Computed values

wurtzite zinc monoxide (P63mc), Ni_Zn, charge 0, spin 1, about Cs symmetry, nucleus: Zn with 4 O at 1.97 to 1.98 Å, 3.28 Å from the atom with the most spin, mean of 2 alike by HSE06 => CQ(⁶⁷Zn) 1.72 MHz, nuclear quadrupole coupling asymmetry η 0.46, Voronoi spin population of the atom -0.001 electrons
amorphous indium-gallium oxide (2:1 In:Ga), O atom (bonded to 2 In and 2 Ga; 3.48 Å from the defect) at an O vacancy holding one H (charge -1; as H on metal; the missing O was bonded to 2 In and 2 Ga; nearest metals In at 1.6 Å, In at 2.0 Å, Ga at 2.2 Å, Ga at 3.0 Å and Ga at 3.3 Å) by r2SCAN (remark: not checked against measurements; a learned potential made the glass; it may ionize in a larger cell; metals trap two of the electrons, and in HSE06 such forms are almost never as stable as charge +1; includes a lasting rearrangement of the glass; without the cell's charged background, about 0.2 eV higher per unit of positive charge; with the core hole its sign may differ) => O 1s XPS binding energy shift (initial-state approximation) referenced to the mean of all O sites in the defect-free film 0.26 eV, initial-state O 1s core-level shift (CLS) from the same atom's binding energy in the pristine structure 0.05 eV
thermal ALD of NiSi on Ni/Si-terminated NiSi(010) (axes b < a < c) from Ni(CH2CHCH2)Cp, then SiH2I2, doses: 10 Pa for 2 s then 100 Pa for 10 s, with 5 s purges by a mean-field microkinetic model on rev-vdW-DF2 (worse than guessing on published processes) (remark: this model missed its lab check; growth from the precursor alone may be false; the precursor already loosens a ligand as it lands; the model has no sink for the precursor's carbon, so any that stays limits growth; some by-products' volatility is assumed; saturation is unsure, as dense layers rebuild the surface; no growth of NiSi, with solid C favoured; that may be false, as this functional puts deposition too far uphill; not yet steady) => net growth per cycle of nickel at a deposition temperature of 100 °C 0.036 atoms/nm², net growth per cycle of silicon at a deposition temperature of 100 °C 0.021 atoms/nm², net growth per cycle of nickel at a deposition temperature of 200 °C 0.085 atoms/nm², net growth per cycle of silicon at a deposition temperature of 200 °C 0.14 atoms/nm²
4H-carborundum, C_Si–Cl_C, 4H polytype, charge +2, spin 1/2, on the hexagonal site of Si and the quasi-cubic site of C, about Cs symmetry, nucleus: Cl with 3 Si at 2.22 to 2.27 Å and 1 C at 2.53 Å, part of the defect, 2.53 Å from the atom with the most spin by r²SCAN on HSE06 geometries (remark: the isotropic part lacks core polarization; in a test radical the isotropic part was over 25% off the all-electron value) => a_iso(³⁵Cl) 59.8 MHz, anisotropic ³⁵Cl hyperfine parameter b (A∥ = a + 2b) 1.52 MHz
amorphous In-Zn oxide (In:Zn = 1:3), O atom (bonded to 2 In and 2 Zn; 3.01 Å from the defect) at an O vacancy (charge 0; the missing O was bonded to 1 In and 3 Zn; nearest metals Zn at 1.6 Å, Zn at 1.8 Å, Zn at 1.8 Å, In at 2.6 Å and Zn at 3.1 Å) by r2SCAN (remark: not checked against measurements; a learned potential made the glass; with the core hole its sign may differ) => O 1s XPS binding energy shift (initial-state approximation) referenced to the mean of all O sites in the defect-free film 0.22 eV, initial-state O 1s core-level shift (CLS) from the same atom's binding energy in the pristine structure -0.09 eV
ZrF4(100) in the β phase, ligand transfer F* + In(CH3)3 → CH3* + InF(CH3)2, which hands CH3 to a top Zr atom (originally bonded to 6 F), in-plane supercell area: 1.54 nm2 by RPBE//r²SCAN+rVV10 (remark: not checked against measurements) => energy of the deepest minimum found relative to the separated reactants -0.04 eV, ΔE_rxn from the most strongly bound state found to the separated products 1.21 eV
CuAu-type In0.5Ga0.5As, S_As–H_i, ordered alloy, lowest-energy configuration for each charge state by DD-r²SCAN (remark: the pair may not be bound; not checked against measurements) => lowest eigenvalue of the elastic dipole tensor in charge state +2, with the Fermi level at the VBM (positive for lattice expansion) 1.3 eV, median eigenvalue of Pij for q = +2 and EF = Ev (positive = lattice expansion) 5.6 eV, highest elastic dipole principal value for the defect with charge +2, Fermi level at the top of the valence band (expansion positive) 10.9 eV
CH3CHCH3 adsorbed on Al/Cu-terminated η2-CuAl (001) (b < c < a axis convention) by r²SCAN+rVV10//rev-vdW-DF2 (remark: the same calculation in rev-vdW-DF2 missed its lab check) => formation energy relative to CH4(g) and H2(g) 1.44 eV
lone Mn adatom at a square-microfaceted A step on Pt(111) by PBEsol => relative energy of the lower-edge step site (terrace = 0) -1.020 eV
interstitial Ag in PSG, P/Si = 0.125, charge state -1, EF at midgap, averaged over the lowest-energy site of each cell by PBEsol on r²SCAN geometries (remark: not checked against measurements; the glass is a bond-switching model) => E_sol vs. bulk Ag 3.50 eV, E_sol vs. isolated Ag atom 0.41 eV
amorphous indium-gallium oxide (1:5 In:Ga), O atom (bonded to 3 Ga; 3.68 Å from the defect) at an O vacancy with one H 2.9 Å away (charge -1; as H on metal; the missing O was bonded to 4 Ga; the metals nearest to the vacant site are Ga at 1.4 Å, Ga at 1.5 Å, Ga at 2.4 Å, Ga at 3.5 Å and Ga at 3.8 Å) by r2SCAN (remark: not checked against measurements; a learned potential made the glass; metals trap two of the electrons, and in HSE06 such forms are almost never as stable as charge +1; without the cell's charged background, about 0.2 eV higher per unit of positive charge; with the core hole its sign may differ) => O 1s XPS binding energy shift (initial-state approximation) referenced to the mean of all O sites in the defect-free film -0.17 eV, initial-state O 1s core-level shift (CLS) from the same atom's binding energy in the pristine structure -0.35 eV
zincblende indium monophosphide (F-43m), In_P, charge +3, spin 1/2, about Cs symmetry, nucleus: P with 4 In at 2.49 to 2.57 Å, 4.51 Å from the atom with the most spin, mean of 2 alike by HSE06 (remark: this charge is never the stable one; the isotropic part lacks core polarization) => isotropic component of the phosphorus-31 hyperfine tensor 32.6 MHz, anisotropic part of the ³¹P hyperfine tensor, (A∥ − a_iso)/2 16.6 MHz
hydroxylated monoclinic ZrO2(-111) surface (4.5 bridging OH/nm²), surface Zr atom (bonded to 6 O, and to F of the adsorbate; 1.6 Å below the adsorbate-free surface's top heavy atom) beside intact adsorbed octafluorocyclobutane, areal coverage of 0.75 per square nanometer by HSE06 ΔSCF on r²SCAN+rVV10 geometries (remark: its lab check passed, but had no case like this; less sure for a transition metal in a compound) => Zr 3d5/2 relative binding energy (substrate line set to zero) -0.23 eV
HfS2 (P-3m1) with Ta on 11.1% of the Hf sites (1.7×10²¹ cm⁻³), bulk layered crystal, periodic array of neutral dopants, at the undoped r2SCAN+rVV10 lattice, no spin-orbit coupling by LAK on r²SCAN+rVV10 geometries (remark: the same calculation in HSE06 missed its lab check) => rigid-band electron optical effective mass of the undoped host at equal carrier density 0.752 m_e, unscreened plasmon energy of the undoped host at matched electron density in the rigid-band approximation (RBA) 1.74 eV
lone HF molecule on free-standing graphene with an N_4-divacancy complex, i.e. 4 rim atoms replaced by N, at the transition state for permeation by r²SCAN+rVV10 => mean outward in-plane relaxation of the nearest atoms around the opening, away from the guest 0.09 Å, max. atomic displacement (sheet) 0.64 Å, substrate deformation energy 1.28 eV, total magnetization 0.00 μB
IrO2 (P42/mnm), Sn on O's site by RPBE on r²SCAN geometries (remark: not checked against measurements) => solution energy of Sn relative to bulk Sn and O2 5.73 eV